First-principles data

Crystal	Symmetry	System	Theory	Result
ScCo4Al8 intermetallic	No. 139	-	PBEsol	cell length a 8.367 Å; length of lattice vector c 5.028 Å; crystallographic density D_x 4.685 g cm⁻³; nearest-neighbor distance averaged over all atoms 2.506 Å; minimum first-shell distance around Sc 2.796 Å; maximum distance from Sc to its first-shell neighbors 3.214 Å
indium scandium zinc oxide InScZnO4	No. 160	+2% strain applied along the [11-20] axis	SevenNet-l3i5 (machine-learned potential)	strain energy E_s 2.082 meV/atom; uniaxial tensile stress (negative in compression) 2.537 GPa
titanium molybdenum telluride TiMoTe4	No. 187	-1% strain applied along the [1-100] axis	rev-vdW-DF2	average volume per atom 26 Å^3/atom
Cu2GaBS4	No. 82	-	PBE	crystallographic density D_x 4.186 g cm⁻³; nearest-neighbor distance averaged over all atoms 2.087 Å; cell length a 5.179 Å; length of lattice vector c 9.935 Å; average nearest-neighbor distance at the 4-coordinate B site 1.953 Å